Calculations on a Mo-on-Ta substitution (Mo$_{Ta}$) in Mg$_{2}$TaN$_{3}$ in C2/m, No. 12 (1 in 6) with optB86b-vdW (remark: doubtful: the moment doesn't fit the electron count, so bands are partly filled on this k-mesh) yield a net spin magnetisation per cell of 0.619 Bohr magnetons and a highest spin magnetic moment among all atomic sites of 0.379 Bohr magnetons. Calculations on HfNbTi$_{3}$C$_{5}$ in I4mm, No. 107 with r2SCAN meta-GGA yield a ΔE$_{f}$ of -0.98 eV/atom. With r2SCAN meta-GGA, we obtain for Fe$_{4}$Co$_{3}$Pd in I4$_{1}$/amd, No. 141 a K$_{0}$ of 187 GPa. Calculations on KPdH in Cmcm with DFT (PBEsol) yield a K$_{0}$ of 22 GPa. With r2SCAN+SOC, we obtain for a La-on-Y substitution (La$_{Y}$) (3-fold site) in Y$_{5}$Ir$_{2}$Ga in Fmmm, No. 69 (1 in 20) a near-Fermi-level density of states (DOS, window half-width ≈ 0.4 eV) of 0.860 states/eV per atom. Calculations on the MgZn$_{2}$S$_{3}$(010) surface in Imm2, No. 44 (11.6 Å film) with OFR2 yield a theoretical minimum direct band gap of 2.734 eV. Calculations on a (100) film of SrScSn (about 7 Å thick (on the ordered crystal's own axes), with Zr for the outermost Sc) with rev-vdW-DF2 yield a work function Φ of 3.56 eV. With r2SCAN+D3(BJ), we obtain for a two-dimensional crystal of GaAl$_{2}$Te$_{3}$ in C2/m, No. 12 (2 layers) a cleavage energy of 0.24 J/m2. Calculations on a Sc-on-U substitution (Sc$_{U}$) in UNi$_{2}$Al$_{3}$ in Cmmm, No. 65 (1 in 6) with SOGGA11 yield a spin polarisation near the Fermi level of 7.74 % and a net spin magnetisation per cell of 1.466 Bohr magnetons. Calculations on a neutral F interstitial in Mg2HgZnS4 in P3m1 (32-atom cell, from the pure elements) with r2SCAN+rVV10 yield an E$_{f}$ of -2.23 eV. With r2SCAN+rVV10, we obtain for an As-on-Si substitution (As$_{Si}$) in MnCo$_{2}$Si in P4/mmm, No. 123 (1 in 8) a near-Fermi-level density of states (DOS, window half-width ≈ 0.4 eV) of 0.305 states/eV per atom, a spin polarisation near the Fermi level of 88.97 %, a net spin magnetisation per cell of 41 Bohr magnetons and a highest spin magnetic moment among all atomic sites of 3.202 Bohr magnetons. With HISS, we obtain for NaCdSb in P4/nmm, No. 129 a theoretical widest DOS gap near the Fermi level E$_{F}$ of 0.942 eV and a theoretical gap between the highest occupied and lowest unoccupied levels of 0.942 eV. With HISS, we obtain for a (001) film of Hf2Zn3 (about 8 Å thick, with Hg for the outermost Zn) a work function Φ of 4.85 eV. Calculations on WRuCo2 in P4/mmm with r2SCAN meta-GGA yield a unit-cell parameter a of 3.645 Å and a unit-cell edge length c of 3.691 Å. With MACE-MPA-0 (machine-learned potential), we obtain for Al5GaP4As2 in Cm a G$_{Hill}$ of 41.49 GPa, a Young's modulus (Voigt–Reuss–Hill average) of 108.0 GPa, a maximum zone-centre vibrational frequency of the computational cell of 416.7 cm⁻¹, a ν$_{H}$ of 0.301, a calculated Vickers hardness (empirical relation) of 6.264 GPa and a longitudinal sound velocity v$_{l}$ (polycrystalline) of 6.888 km/s. With r2SCAN meta-GGA, we obtain for a Ga-on-Sn substitution (Ga$_{Sn}$) in AgBiSnS$_{4}$ in Imma, No. 74 (1 in 4) a substitution energy E$_{sub}$ of 0.34 eV.